Computed values

Task: estimate the transition-state theory on r2SCAN+rVV10 (no better than guessing on published processes) result for the initial uptake of bis(ethylcyclopentadienyl)ruthenium after the inhibitor butyltrihydroxysilane (100 Pa; a full layer wherever it stays) on bare TiN(100) versus amorphous Si3N4 with 4.3 NH2 and 4.3 NH per nm² (precursor at 10 Pa) (remark: this method missed its lab check on sticking probabilities; first steps on ideal surfaces, not a film's selectivity; one patch of a glass that a learned potential made; the slab has a lower form; this approach missed its lab check on selectivity; uptake on Si3N4 may be too high; uptake on TiN(100) may be too low).
Answer: log10 of the uptake rate on TiN(100) over that on Si3N4 (150 °C) -72.0, log10 of the uptake rate on TiN(100) over that on Si3N4 (250 °C) -58.2 and log10 of the uptake rate on TiN(100) over that on Si3N4 (350 °C) -48.7